DFT results

WC run on Ag2GeS3 (#36), Ga at the Ge position, 1/6 substitution (remark: doubtful: it includes the strain energy of another functional's geometry) finished: energy of substitution = -0.57 eV
WC run on YAgW2O8 (#12), neutral W vacancy (6-fold site), supercell size: 24 atoms finished: theoretical electronic gap between occupied and empty levels = 0.484 eV
mBEEF run on defect wurtzite HC2N3, neutral H vacancy, 48-atom host supercell, chemical potentials taken from the elemental phases (remark: doubtful: it includes the strain energy of another functional's geometry) finished: E_f = 2.09 eV
r2SCAN+D3(BJ)-ATM run on In8PAs3Sb4 (Pm), neutral Sb vacancy (site 4 of 4), 32-atom cell (remark: doubtful) finished: total spin magnetic moment of the cell = 0.398 Bohr magnetons, maximum local spin moment = 0.046 Bohr magnetons
DFT-LDA run on Fe2Co2PtNi (P-3m1), (11-20) surface, 8.1 Å film finished: mean density of states in a window of roughly ±0.2 eV centred on E_F = 1.040 states/eV per atom, degree of spin polarisation around E_F = -60.42 %, maximum local spin moment = 2.957 Bohr magnetons
SCAN+rVV10 run on ordered Ge0.125Si0.875 (#166), (0001) biaxial strain ε = +0.8% (a {111} plane of the underlying cubic structure) finished: mean density of states in a window of roughly ±0.4 eV centred on E_F = 0.441 states/eV per atom
r2SCAN+SOC run on Ir4InSe8 (#119), Rh at the Ir position, 1/8 substitution (remark: doubtful: it includes the strain energy of another functional's geometry) finished: energy of substitution = -0.40 eV
rVV10 run on W6PCl17 (Imm2), neutral Cl vacancy (site 2 of 8), 24-atom cell (remark: doubtful: the cell isn't fully relaxed) finished: theoretical electronic gap between occupied and empty levels = 0.000 eV
r2SCAN meta-GGA run on CoIn6 (#123), neutral Co vacancy, In-rich environment, 28 atoms per supercell finished: E_f = 0.14 eV
r2SCAN meta-GGA run on RuCoAl (#216), neutral Co vacancy, 24-atom host supercell, chemical potentials taken from the elemental phases finished: E_f = 1.67 eV
r2SCAN meta-GGA run on Zr2Mo3Si4 (#14), (010) facet, 6.7 Å slab finished: surface energy σ = 2.36 J/m^2
r2SCAN meta-GGA run on Pd8Te, (110) film, about 12 Å thick, with Ni for the outermost Pd (remark: doubtful) finished: workfunction = 4.60 eV
SevenNet-0 (machine-learned potential) run on Co3Ga2Al2 (R-3m) (remark: without LO-TO splitting) finished: highest optical phonon frequency at Γ = 313 cm-1
DFT (PBEsol) run on KMnCl3 (#127) (remark: not the ground state) finished: maximum local spin moment = 4.441 Bohr magnetons [experimental value: KMnCl3 (β, Pnma): ordered moment 3.78 μB (for Mn, spiral magnetic structure)]
HSE06+D3 run on TeSe2 (#12), 2D sheet, 2 monolayers finished: conduction band minimum below the vacuum level = 3.81 eV
optB88-vdW run on Ba2NCl (#166), O at the Cl position, dopant: O, 25% finished: total spin magnetic moment of the cell = 0.999 Bohr magnetons
r2SCAN+D3(BJ) run on SrAl2S4 (Cccm), Sn substituting for Al, 1 in 12 finished: energy of substitution = 3.38 eV
rSCAN run on YSc3Al2N6 (#10), neutral Y-on-Sc antisite (site 2 of 2), 24-atom host supercell, chemical potentials taken from the elemental phases (remark: doubtful: it includes the strain energy of another functional's geometry) finished: E_f = 0.60 eV
r2SCAN+rVV10 run on Mo2CoNi (#123), neutral Co-on-Ni antisite, 32-atom host supercell, chemical potentials taken from the elemental phases finished: E_f = 0.44 eV
PBEsol+D3 run on BaGa4O7 (C2/c), N substituting for O (site 3 of 4), 1 in 14 finished: total spin magnetic moment of the cell = 1 Bohr magnetons, maximum local spin moment = 0.787 Bohr magnetons
DFT (PBEsol) run on In2Ga7BN10 (#1) (remark: doubtful: it relaxed to a cell whose proportions differ from the given one's by over 8%) finished: E_f = -0.45 eV atom⁻¹
DFT-LDA run on Pb7Se5Te2 (#12), In at the Pb position (site 1 of 4), 1/21 substitution (remark: doubtful: it includes the strain energy of another functional's geometry) finished: energy of substitution = 0.42 eV
TASK run on CdO (P63/mmc), (0001) surface, 4.7 Å film finished: theoretical bandgap energy = 1.77 eV [experimental value: bulk CdO (Fm-3m): optical gap 2.2 eV]
DFT (PBEsol) run on SrAg2BiF8 (#2), neutral F vacancy (next to 1 Ag, 1 Bi and 1 Sr), 36-atom host supercell, chemical potentials taken from the elemental phases finished: E_f = 1.91 eV